Computed values

Formula; System; Theory; Distance between Bi and Br [Å]
gaseous BiBr; name: bismuth monobromide; ωB97X-D3(BJ); 2.552